Simulation summary

Experimentally, bulk CeN (Fm-3m) has a band gap of 0 eV (a metal, no gap). With PBEsol, we obtain for a (110) slab of B1 CeN (8.8 Å film) a calculated band gap of 0.0 eV.